{"formula": "Sc5In2N7", "sg": "C2/m, no. 12", "case": "C2/m order with 33% unlike pairs", "xc": "PET-OMAD-S (machine-learned potential)", "energy relative to the C2/m order with 38% unlike pairs [meV/atom]": 2.366}